crystal; case; functional; remark; ¹⁷O quadrupole coupling C_Q (eQV_zz/h) [MHz]
InGaZnO4 (amorphous, quench rate = 270 K/ps); "O atom (bonded to 2 In, 1 Ga and 1 Zn; 3.52 Å from the defect) at an O vacancy (charge 0; the missing O was bonded to 2 In, 1 Ga and 1 Zn; nearest metals Zn at 1.8 Å, In at 1.9 Å, In at 2.7 Å, Ga at 3.3 Å and Ga at 3.5 Å)"; HSE06 on r2SCAN geometries; "such values missed their lab check; a learned potential made the glass; includes a lasting rearrangement of the glass"; -3.56